First-principles data

ωB97M-V/SMD//B3LYP-D4 predicts that the first transition state in the aqueous cleavage of the Hf-N bond of Hf(NH2)3-NHHf(NH2)3 (a cluster model of a nitrogen-rich nitride of Hf) by H2O2 (keeping its O-O bond) (3 further explicit waters, etchant at 1 mol/L, a path on which the metal first binds the new group; at this point: Hf-O forms) has a Hf-N WBO (bond to leaving group) of 0.49, a partial charge on the central Hf from IAO population analysis of 1.55 e, a charge of the departing N atom in the intrinsic atomic orbital basis of -0.95 e and a Hf-O Wiberg bond order (forming bond) of 0.06.
PBE0-D3(BJ)/SMD//B3LYP-D4 gives the aqueous cleavage of the Mo-O bond of MoO2(OH)-OMoO2OH (a cluster model of MoO3) by HCl (3 further explicit waters, etchant at 1 mol/L, its parts already together, a path on which the metal first binds the new group) (remark: this method missed its lab check; the change with temperature is unreliable; the metal has fewer neighbors than in many solids, so may react far more easily than its film; the metal may hold too few waters; ωB97M-V's barriers on metals are below measured ones; forms with a further bridge, which can be much lower, were left out) a log10 of the pseudo-first-order Eyring rate constant per bond in s⁻¹ at 80 °C and 1 mol/L preassociated etchant of 0.4.
r2SCAN predicts that a Zn atom (bonded to 4 O at 1.90 to 2.06 Å) in Ga-Zn-O in the amorphous phase (Ga:Zn at. ratio 1:1) (undefected host, quenched structure no. 2) (remark: such values missed their lab check; a learned potential made the glass) has a ⁶⁷Zn NMR quadrupolar coupling parameter C_Q of 21.7 MHz and an electric-field-gradient (EFG) asymmetry η of 0.84.
r²SCAN + Landauer transport predicts that Mn at the Σ5 (310)[001] symmetric tilt grain boundary in bcc Mo (substituting for Mo, 3.19 solute atoms per nm²) (remark: this method missed its lab check on pure metals' clean boundaries; the functionals differ widely on the added resistance; what a magnetic solute adds depends strongly on the functional; the functionals differ on the solute's moment; may not be converged) has a ΔγGB (specific resistance change from the clean GB) of 0.151 fΩ m², a specific resistance of 0.819 fΩ m², a mean probability of electron backscattering at the interface of 50.2 % and an area-normalized Landauer conductance of 0.6122 ×10¹⁵ S/m².
HISS predicts that amorphous indium zinc oxide (1:5 In:Zn) with one O replaced by F (O site, d(O–Zn) = 1.93, 1.99, 2.04, 2.07 Å in the pristine structure) (remark: a learned potential made the glass; not checked against measurements; one site in one model) has a reaction energy for filling the oxygen vacancy with ½F₂ (charge state 0 → +1, Fermi level at the CBM, negative if favorable) of -5.04 eV and a reaction energy for filling the oxygen vacancy with ½F₂ (charge state +2 → +1, Fermi level at the CBM, negative if favorable) of -4.63 eV.
ωB97M-V//r²SCAN+rVV10 gives tetrakis(dimethylamido)hafnium adsorbed on a full inhibitor layer of 1,3-dimethylimidazol-2-ylidene (bound by IMe + H* → C5H9N2*; 0.8 per nm²) on OH-terminated amorphous HfO₂ (6.7 OH nm⁻²) (1.19 nm² of surface per supercell) (remark: not checked against measurements; crowded by its periodic images; one patch of a glass that a learned potential made) an adsorption energy for molecular (undissociated) adsorption, negative if favorable of -2.40 eV.
rev-vdW-DF2 gives CN adsorbed on Si-terminated CoSi2(111) precovered with 16.1 Si per nm² (1.12 nm² cell) a closest C(ads)–Si(surf) contact of 1.84 Å and a C–N bond distance in the adsorbate of 1.17 Å.
r2SCAN predicts that amorphous indium gallium oxide (1:1 In:Ga) with one O replaced by N (O site, d(O–Ga) = 1.82, 2.01 Å and d(O–In) = 2.16, 2.20 Å in the pristine structure) (remark: a learned potential made the glass; not checked against measurements, and a related check on crystals missed; a single hole may be bound too weakly; one site in one model; includes a lasting rearrangement of the glass) has a transition level ε(0/-1) measured down from the CBM of 0.48 eV and a transition level ε(0/-1) measured from the VBM of 1.00 eV.
r²SCAN+rVV10 gives the reaction SiH2(g) + Cl* → SiH2Cl* (insertion in a surface bond) at a surface Si atom on chlorine-passivated silicon (111) surface (slab model with a 1.15 nm² lateral cell) (remark: a structure isn't fully relaxed; other bonds change too) a ZPE(adsorbed state before reaction) − ZPE(separated reactants) of 0.16 eV.
harmonic transition-state theory on r²SCAN+rVV10//rev-vdW-DF2 predicts that CH₂N(ads) → CH₂(ads) + N(ads) on Si-terminated NiSi₂(111) (remark: the same calculation in rev-vdW-DF2 missed its lab check on barriers) has a log10 of the forward rate constant in s⁻¹ at 200 °C of -5.7, a log10 of the forward rate constant in s⁻¹ at 300 °C of -2.6, a log10 of the forward rate constant in s⁻¹ at 400 °C of -0.3 and a log10 of the backward rate constant in site⁻¹ s⁻¹ at 300 °C and unit coverages of 8.1.
scalar-relativistic r²SCAN gives a single gas-phase pair of neutral B and Tc atoms (lowest-lying state found, unrestricted orbitals) a number of excess majority-spin electrons at a distance of 0.125 Å of 0.00, a number of excess majority-spin electrons at a distance of 0.15 Å of 0.00, a number of excess majority-spin electrons at a distance of 0.2 Å of 0.00, a number of excess majority-spin electrons at a distance of 0.25 Å of 0.00, a number of excess majority-spin electrons at a distance of 0.3 Å of 0.00 and a number of excess majority-spin electrons at a distance of 0.35 Å of 0.00.
RPBE gives B migration by the interstitial mechanism in Ta (Im-3m) (path: the lowest for long-range travel) (remark: the same calculation in PBEsol missed its lab check) a ΔP_min, lowest principal value of the transition-state elastic dipole tensor less the orientational average of the ground-state one (P > 0 for expansion) of -7.4 eV, a ΔP2 (ΔP1 ≤ ΔP2 ≤ ΔP3), principal values of the saddle-point elastic dipole minus the orientation-averaged ground-state dipole, positive = expansive of 3.9 eV and a largest principal value of the saddle-point elastic dipole tensor relative to the orientationally averaged ground-state dipole tensor (positive for lattice expansion) of 3.9 eV.
r²SCAN+rVV10 predicts that the band of the antisymmetric deformation of NH3 bonded to Ga (mixed with the scissor of NH2 bonded to Ga; 6 modes per cell) on GaN(0001), with NH2 on three in four of the top Ga atoms and NH3 on the rest (1.0 nm² cell) (remark: the slab has an unscreened polarization field) has a mean harmonic wavenumber weighted by IR intensity of 1665 cm-1 and a vibrational wavenumber in the harmonic approximation with hydrogen exchanged for deuterium of 1201 cm-1.
r²SCAN + Landauer transport predicts that the (213̄1) twinning boundary in the AlB₂-type phase of TiB₂ (remark: this method missed its lab check on pure metals' clean boundaries) has a specific resistance of 4.49 fΩ m², a mean probability of electron backscattering at the interface of 60.8 % and an area-normalized Landauer conductance of 0.1355 ×10¹⁵ S/m².
rev-vdW-DF2//r²SCAN+rVV10 predicts that the reaction Hf(OtBu)4 → C16H35HfO4* + H* (by C-H scission; Hf(OtBu)4 = tetrakis(tert-butoxo)hafnium) at a full inhibitor layer of bis(dimethylamino)dimethylsilane (bound by SiMe2(NMe2)2 → SiC6H17N2* + ½ H2; 1.9 per nm²), less one molecule per cell, on bare Ru(0001) (1.57 nm² cell) (remark: not checked against measurements) has a transition-state level, with the zero of energy at the separated reactants of -0.35 eV, an activation barrier from the adsorbed state of 0.84 eV, an increase in TS energy caused by the inhibitor, relative to the uninhibited surface, each at its best site of 1.19 eV and a final-state energy with products adsorbed, relative to reactants at infinite separation of -1.05 eV.
rev-vdW-DF2 predicts that BBB surface species on an Al₃Ta(110) slab with aluminum termination has a Bader charge on the adsorbate (net) of -4.04 e, an adsorption-induced work function change at a coverage of one adsorbate per 1.4 nm² of 0.11 eV and a highest harmonic wavenumber of the adsorbate of 1000 cm-1.
transition-state theory on r²SCAN+rVV10 predicts that one He atom in organosilica glass (SiCOH) with Si:CH3 = 3:2 (model composition Si₂₇C₁₈O₄₅H₅₄) (remark: not checked against measurements; the glass is a bond-switching model; uncertain by an order of magnitude or more; a real film may be far more permeable; in some cells the gas only turns or shifts at the saddle, or a lower path may be missing, or what the saddle joins is unconfirmed, or the barrier is only a lower bound for its path) has a log10 P (P in mol m⁻¹ s⁻¹ Pa⁻¹, dilute gas, 25 °C, median of 5 cells) of -14.3, a log10 P (P in mol m⁻¹ s⁻¹ Pa⁻¹, dilute gas, 200 °C, median of 5 cells) of -13.7 and a log10 P (P in mol m⁻¹ s⁻¹ Pa⁻¹, dilute gas, 400 °C, median of 5 cells) of -13.3.
r²SCAN+rVV10 gives CoCp(CO)2 adsorbed on α-cristobalite SiO2(101) with 2.4 OSiMe3 and 2.4 OH per nm² (not dissociated, surface concentration 0.61E14 cm-2) (remark: one of several forms of this termination) a shortest nonbonded Co···H distance between adsorbate Co and surface H of 2.91 Å, a largest adsorption-induced change in Co-C bond length of -0.045 Å and a largest C-C bond length change, adsorbed minus free molecule of -0.029 Å.
ωB97M-V without VV10//ωB97X-D3(BJ) gives gaseous WO2(OEt)2 (name: diethoxodioxotungsten) a μ of 2.76 D.
RPBE//rev-vdW-DF2 predicts that loss of one Br atom from adsorbed SiH₂Br₂ to the surface, forming SiH₂Br* and Br*, on Si-terminated MoSi₂(112) in the tetragonal phase (remark: not checked against measurements) has a ΔE_rxn (species adsorbed separately) of -1.27 eV.
PBEsol ΔSCF on r²SCAN geometries gives Ga on Sn's site next to Nb on Sn's site in rutile SnO2 (P42/mnm) (charge 0, atom: Nb with 6 O at 1.92 to 2.08 Å, part of the defect) (remark: such values missed their lab check, which had only other elements; less sure, as charge may have moved towards the hole) a Nb 3d binding energy minus that of niobium substituting for tin in charge state +1 of -0.52 eV.
rev-vdW-DF2 predicts that the band of the antisymmetric Al-N stretch of N bonded to three Al and Si (mixed with the skeletal bend at Al bonded to four N; one mode per cell) at the reacting site after the step SiMe3(NMe2) → SiMe3* + NMe2* on bare AlN(10-10) (computational cell 0.9 nm² in area) (remark: the product may have lower forms) has a vibrational frequency in the harmonic approximation of 638 cm-1.
r²SCAN+rVV10 gives SiH₄/Au(111), clean surface (not dissociated, surface concentration 0.86E14 cm-2) (remark: the real surface's reconstruction is left out) a shortest nonbonded H···Au distance between adsorbate H and surface Au of 2.70 Å and a largest adsorption-induced change in Si-H bond length of 0.008 Å.
ωB97M-V//ωB97X-D3(BJ) gives the gas-phase reaction Si(CH3)2(N(CH3)2)2 + Si(OCH3)(OSiH3)3 → Si(CH3)2(N(CH3)2)(OSi(OSiH3)3) + N(CH3)3 (second reactant: a molecular model of a methoxy group; surface modeled: silica) (remark: not checked against measurements) a heat of reaction ΔH at 298 K of -122.4 kJ mol⁻¹, a free enthalpy of reaction ΔrG at 100 °C and 1 bar of -97.6 kJ mol⁻¹, a free enthalpy of reaction ΔrG at 200 °C and 1 bar of -92.6 kJ mol⁻¹, a free enthalpy of reaction ΔrG at 300 °C and 1 bar of -87.9 kJ mol⁻¹ and a free enthalpy of reaction ΔrG at 400 °C and 1 bar of -83.4 kJ mol⁻¹.
ωB97M-V/C-PCM//B3LYP-D4 gives the aqueous cleavage of the B-O bond of B(OH)2-OSi(OH)3 (a cluster model of borosilicate glass) by water (helped by HF) (3 further explicit waters, etchant at 1 mol/L, associative path) (remark: this method missed its lab check; the change with temperature is unreliable) a log₁₀(k_TST/s⁻¹) per bond (80 °C, [etchant] = 1 M) of 1.5.
PBE0-D3(BJ)//ωB97X-D3(BJ) gives the gas-phase dissociative electron attachment e⁻ + Si(CH2SiMe3)F3 → SiF3 + CH2SiMe3⁻ (remark: not checked against measurements) a thermochemical threshold at 0 K of 3.56 eV.
r²SCAN+rVV10 gives the reaction O-H* + Ru(tmm)(CO)3 → O-Ru(CO)3(tmm·H)* (Ru(tmm)(CO)3 = tricarbonyl(trimethylenemethane)ruthenium) at a full inhibitor layer of 3-hexyne (bound by hexyne + H* → C6H11*; 2.8 per nm²) on Cu2O(100) with 5.6 bridging OH per nm² (a model of copper's native oxide) (1.43 nm² cell) a dTS(H–C), reacting atoms of 1.39 Å, a dTS(Ru–O), reacting atoms of 2.23 Å, a dTS(O–H), reacting atoms of 1.18 Å and a dTS(Ru–C), reacting atoms of 3.25 Å.
ωB97M-V//ωB97X-D3(BJ) gives the dissociative (e,2e) reaction of gas-phase RhOBr₂ leading to neutral RhBr₂ and the O⁺ ion (remark: not checked against measurements) a thermochemical threshold at 0 K of 17.01 eV.
r²SCAN+rVV10 gives Ti(OiPr)4 adsorbed on TiN(111), with a full layer of O in the places of the next N, and H on one O in three (not dissociated, surface concentration 0.62E14 cm-2) (remark: not checked against measurements; an idealized termination) an adsorbate binding energy Eb (more negative = stronger binding) of -2.10 eV.
B2GP-PLYP-D3(BJ)//ωB97X-D3(BJ) gives the gas-phase dissociative ionization e⁻ + n-C4F9 → 1-C4F8⁺ + F + 2 e⁻ (parent molecule: nonafluorobutyl radical) (remark: not checked against measurements) a thermochemical threshold at 0 K of 12.73 eV.
HSE06-D3(BJ)//r²SCAN+rVV10 predicts that the reaction O-H* + Ru(tmm)(CO)3 → O-Ru(CO)3(tmm·H)* (Ru(tmm)(CO)3 = tricarbonyl(trimethylenemethane)ruthenium) at a full inhibitor layer of 3-hexyne (bound by hexyne + H* → C6H11*; 2.7 per nm²) on amorphous MoO3 with 4.1 OH per nm² (a model of molybdenum's native oxide) (1.46 nm² cell) (remark: not checked against measurements; a structure isn't fully relaxed; from a constrained structure, not a true saddle; one patch of a glass that a learned potential made) has a transition-state level, with the zero of energy at the separated reactants of 1.39 eV, an activation barrier from the adsorbed state of 1.94 eV and an increase in TS energy caused by the inhibitor, relative to the uninhibited surface, each at its best site of 1.40 eV.
PBE0-D3(BJ)/SMD//B3LYP-D4 with 12 explicit outer waters predicts that the aqueous-phase reaction [Ni(C₂H₈N₂)(H₂O)₄]²⁺ + C₂H₈N₂ → [Ni(C₂H₈N₂)₂(H₂O)₂]²⁺ + 2 H₂O (ligand, in any protonation state: ethylenediamine) (remark: the same calculation in ωB97M-V/SMD missed its lab check; the method's mean absolute error on like measurements is 2.2 log units; a structure keeps a stray imaginary mode) has a lg K for complex formation at 25 °C of 10.3.